First-principles data

With DFT-HSE06, we obtain for v_N⁰ (next to 2 Ti and 4 W) in titanium tungsten nitride TiW₃N₄ in Imm2 (supercell size: 32 atoms, reference: pure elements) (remark: doubtful: it includes the strain energy of another functional's geometry) a defect formation energy of 1.82 eV.
Calculations on a neutral Pd vacancy (site 5 of 5) in ZrPd14In in P4/mmm (32-atom cell, from the pure elements) with TM (remark: doubtful: it includes the strain energy of another functional's geometry) yield a defect formation energy of 1.85 eV.
With MS-PBEl, we obtain for a neutral S-on-Se antisite (next to 3 Mo) in NbMo3S4Se4 in P-6m2 (36-atom cell, from the pure elements) (remark: doubtful: it includes the strain energy of another functional's geometry) a defect formation energy of -0.27 eV.
With DFT-PBEsol, we obtain for v_Ga⁰ (site 2 of 2) in Zr₈Ga₄CN₃ in P-3m1 (supercell size: 48 atoms, reference: pure elements) a defect formation energy of 2.86 eV.
Calculations on a neutral Zn vacancy (site 3 of 3) in Sr4AuZn3 in Pmm2 (32-atom cell, from the pure elements) with PET-OMat-S (machine-learned potential) yield a defect formation energy of 0.69 eV.
With DFT-r2SCAN, we obtain for a neutral Sb vacancy (site 1 of 5) in In2Ga8P5Sb5 in Cm (40-atom cell, from the pure elements) (remark: doubtful) a defect formation energy of 2.48 eV.
With DFT-HSE06, we obtain for a neutral B vacancy in BaPd4B in Pnma (24-atom cell, from the pure elements) (remark: doubtful: it includes the strain energy of another functional's geometry) a defect formation energy of 1.31 eV.
Calculations on Ptᵢ⁰ in strontium magnesium platinum germanide SrMg₂PtGe in I4mm (supercell size: 25 atoms, reference: pure elements) with PET-OMat-S (machine-learned potential) yield a defect formation energy of -0.05 eV.
With DFT-r2SCAN, we obtain for v_N⁰ in Zr₂N₂Te in P-3m1 (supercell size: 30 atoms, reference: pure elements) a defect formation energy of 3.22 eV.
With optB88-vdW, we obtain for a neutral Pt vacancy (site 2 of 3) in Ca2Pt4CuGe3 in P-4m2 (30-atom cell, from the pure elements) (remark: doubtful: it includes the strain energy of another functional's geometry) a defect formation energy of 0.58 eV.
Calculations on v_S⁰ (site 2 of 5) in hafnium titanium sulfide Hf₄TiS₁₀ in P-3m1 (supercell size: 45 atoms, reference: pure elements) with r2SCAN+D3(BJ)-ATM yield a defect formation energy of 1.79 eV.
Calculations on v_Pb⁰ in magnesium lead tin sulfide MgPb₂SnS₄ in P-1 (supercell size: 32 atoms, reference: pure elements) with PET-OMat-S (machine-learned potential) yield a defect formation energy of 1.16 eV.
Calculations on v_Ca⁰ (8-fold site) in Ca-Y-Pt compound Ca₃YPt₄ in I4/mmm (supercell size: 32 atoms, reference: pure elements) with DFT-r2SCAN (remark: doubtful) yield a defect formation energy of 3.32 eV.
Calculations on a neutral Ga vacancy (site 2 of 3) in Ga5AlN6 in C222 (24-atom cell, from the pure elements) with SevenNet-0 (machine-learned potential) yield a defect formation energy of 7.35 eV.
Calculations on a neutral He interstitial in Ba2ZrS2Te2 in I4/mmm (35-atom cell, from the pure elements) with MS1 (remark: doubtful: it includes the strain energy of another functional's geometry) yield a defect formation energy of 0.58 eV.
Calculations on a neutral Sb-on-As antisite (site 1 of 2) in Ga6P3As2Sb in Pm (24-atom cell, from the pure elements) with DFT-PBEsol yield a defect formation energy of 0.58 eV.
Calculations on v_Ge⁰ (4-fold site) in ruthenium germanide Ru₃Ge₇ in Im-3m (in the germanium-rich limit, using a cell of 40 atoms) with PET-MAD-S 1.6 (machine-learned potential) yield a defect formation energy of 1.62 eV.
Calculations on Laᵢ⁰ in La-Zn-Sn compound La₅Zn₂Sn in I4/mcm (supercell size: 32 atoms, reference: pure elements) with DFT-HSE06 (remark: doubtful: it includes the strain energy of another functional's geometry) yield a defect formation energy of 1.24 eV.
Calculations on v_Ni⁰ (next to 6 Au and 6 Ni) in Ni-Au compound Ni₇Au₂ in P-31m (in the gold-rich limit, using a cell of 27 atoms) with DFT-r2SCAN yield a defect formation energy of 0.65 eV.
With vdW-DF-cx, we obtain for a neutral Zn-on-Te antisite (site 2 of 3) in HgZn5S3Te3 in P3m1 (36-atom cell, from the pure elements) (remark: doubtful: it includes the strain energy of another functional's geometry) a defect formation energy of 3.52 eV.
Calculations on Laᵢ⁰ in Ca-La-Al compound Ca₂LaAl₉ in C2/m (supercell size: 36 atoms, reference: pure elements) with r2SCAN+D4 yield a defect formation energy of 2.56 eV.
Calculations on v_I⁰ (site 2 of 2) in InGeI₃ in Cmcm (supercell size: 30 atoms, reference: pure elements) with PET-OMat-S (machine-learned potential) yield a defect formation energy of 1.72 eV.
With DFT-PBEsol, we obtain for v_Te⁰ (site 4 of 8) in cadmium zinc telluride CdZnTe₂ in R3m (supercell size: 48 atoms, reference: pure elements) a defect formation energy of 2.42 eV.
With MS-PBEl, we obtain for v_O⁰ (next to 1 Ga and 2 Si) in CuGaSi₂O₆ in R3 (supercell size: 40 atoms, reference: pure elements) (remark: doubtful: it includes the strain energy of another functional's geometry) a defect formation energy of 4.11 eV.